Calculated properties

We ran r2SCAN on TaNb2SiC4 (P3m1) (P3m1 order with 40% unlike pairs) and found that its V/N is 13.2 Å³/atom.
We ran revTPSS on As1 In1 Sr1 (P-6m2) and found that its calculated electronic band gap is 0.00 eV.
We ran HISS on Hf5 In2 Rh8 Ti1 (P2/m) ((100) in-plane biaxial strain of +2.4%) and found that its calculated electronic band gap is 0.00 eV.
We ran r2SCAN on Al2 S3 Se3 Zr2 (Pm) and found that its V/N is 21.3 Å³/atom.
When Ba1 O6 Pb1 Sn2 (Pmm2) ((010) in-plane biaxial strain of -3%) is calculated with PBEsol (remark: doubtful), the direction-averaged hole mass m_h (harmonic mean) is 1.350 m_0.
When KNaSr2Cl6 (R3) is calculated with OFR2, the m_e* is 0.45 m_0.
When Li4 O5 U1 (I4/m) ((001) in-plane biaxial strain of +0.75%) is calculated with r2SCAN, the lowest q = 0 optical phonon frequency ν_opt (minus sign if imaginary) is 165.7 1/cm, the direction-averaged optical dielectric constant is 3.952, the n_avg (long-wavelength limit, mean over directions) is 1.988 and the optical birefringence (extraordinary minus ordinary) is 0.062.
We ran MACE-MPA-0 (machine-learned potential) on Ge1 Hf2 Nb1 O8 (Cmmm) and found that its modulus of rigidity (Hill average) is 85.80 GPa, its Young's modulus (Voigt–Reuss–Hill average) is 219.7 GPa, its Hill-averaged Poisson ratio is 0.280, its longitudinal sound velocity v_l (polycrystalline) is 6.120 km/s, its shear sound speed (polycrystalline) is 3.382 km/s and its Debye temperature derived from elastic moduli is 490.0 K.
When Au1 Hf2 Ni2 (P4/mbm) ((100) in-plane biaxial strain of -2%) is calculated with SG4, the electronic density of states near the Fermi level (within about 0.2 eV) is 0.500 states/eV per atom, the energy relative to the unstrained structure is 11.90 meV per atom and the average of the two in-plane principal stresses (tension taken as positive) is -6.291 GPa.
When Ga1 Mo1 Ti4 (P4/mcc) is calculated with r2SCAN, the mass per unit volume is 5.843 g/cc, the mean NN distance is 2.651 angstrom, the cell parameter a is 6.313 angstrom, the unit-cell parameter c is 5.093 angstrom and the mean distance between the titanium site and the 15 closest atoms is 3.071 angstrom.
When H4CuO2Cl2 (Pmna) (at 2.5 GPa) is calculated with r2SCAN+rVV10, the magnetic moment per atom is 0.11 μB/atom.
When AuCd2GaS4 (I-42m) is calculated with PET-MAD-S 1.6+D3(BJ) (machine-learned potential), the V/N is 22.9 Å³/atom.
We ran rev-vdW-DF2 on Ag1 Cl6 Ni1 Rh1 (P-31m) and found that its magnetic moment per atom is 0.22 μB/atom.
When Fe4 Mn1 Pd4 Pt3 (Pmmm) is calculated with WC (remark: not the ground state), the electronic density of states near the Fermi level (within about 0.4 eV) is 0.924 states/eV per atom, the spin polarization near the Fermi level is -48.92 % and the maximum atom-resolved spin moment is 3.700 μB.
When Cs2 Mg1 S4 Sn1 (I-42m) is calculated with r2SCAN-L, the direction-averaged hole mass m_h (harmonic mean) is 0.946 m_0.
When Sr2TiCrO6 (P1) is calculated with PBE+U, the V/N is 12.0 Å³/atom.
We ran rVV10 on Co3 Rh1 (P-6m2) and found that its V/N is 12.2 Å³/atom.
When Cd2 Mg1 Y2 Zn2 (P-1) (ordered P-1 structure with 29% unlike-atom pairs) is calculated with PBEsol, the heat of formation is -0.30 eV atom⁻¹.
When C5 Fe1 Se5 (C2/c) ((100) in-plane biaxial strain of +2%) is calculated with r2SCAN+rVV10, the cell parameter a is 13.43 angstrom, the lattice constant b is 7.836 angstrom, the unit-cell parameter c is 11.58 angstrom, the mass per unit volume is 3.086 g/cc, the mean NN distance is 1.692 angstrom and the distance from carbon to the closest atom in its first coordination shell is 1.681 angstrom.
When Al4 Co1 Fe1 Ir4 Ni2 Zr4 (I-42m) ((001) in-plane biaxial strain of +3%) is calculated with PBEsol (remark: doubtful), the maximum atom-resolved spin moment is 0.910 μB.
We ran PBEsol+SOC on UAs (Pm-3m) and found that its magnetic moment per atom is 1.17 μB/atom.
We ran WC on Fe4 Pt1 (I4/m) and found that its V/N is 12.3 Å³/atom.
When Fe1 Mn14 Sn1 (Amm2) is calculated with SevenNet-0 (machine-learned potential), the modulus of rigidity (Hill average) is 49.81 GPa, the Young's modulus (Voigt–Reuss–Hill average) is 140.1 GPa, the Hill-averaged Poisson ratio is 0.406, the longitudinal sound velocity v_l (polycrystalline) is 6.061 km/s, the shear sound speed (polycrystalline) is 2.411 km/s and the Debye temperature derived from elastic moduli is 361.0 K.
We ran PBEsol on As1 Se4 Y5 (Immm) and found that its heat of formation is -1.83 eV atom⁻¹.
We ran r2SCAN on As1 Cr1 Pt5 (P4/mmm) and found that its magnetic moment per atom is 0.48 μB/atom.
When Hf2 K2 O5 (C2/m) is calculated with r2SCAN (remark: doubtful: two programs disagree under PBEsol), the k at 193 nm is 0.375.
When PdAuSn2 (P-3m1) (at 2 GPa) is calculated with r2SCAN, the bulk elastic modulus is 114 GPa.
When Bi1 In4 S3 (I4/mmm) (at p = 6 GPa) is calculated with r2SCAN, the cell parameter a is 5.695 angstrom, the unit-cell parameter c is 11.17 angstrom, the mass per unit volume is 7.008 g/cc, the mean NN distance is 2.744 angstrom, the distance from indium to the closest atom in its first coordination shell is 2.645 angstrom and the maximum first-shell bond length around indium is 2.939 angstrom.
When B2 Ge1 Hg1 O6 (R-3) ((11-20) in-plane biaxial strain of -0.75%) is calculated with r2SCAN, the energy relative to the unstrained structure is 1.109 meV per atom and the average of the two in-plane principal stresses (tension taken as positive) is -2.093 GPa.
When Ag5Li3 (P4/mmm) (-1% biaxial strain in the (110) plane) is calculated with r2SCAN, the electronic density of states near the Fermi level (within about 0.2 eV) is 0.326 states/eV per atom, the energy relative to the unstrained structure is 1.199 meV per atom and the average of the two in-plane principal stresses (tension taken as positive) is -0.632 GPa.
We ran HSE12s on Ca3 Cu1 N2 O1 (P4/mmm) and found that its calculated electronic band gap is 0.00 eV.
When Nb6AlSn (Pm-3) is calculated with HSE03, the electronic density of states near the Fermi level (within about 0.2 eV) is 1.102 states/eV per atom.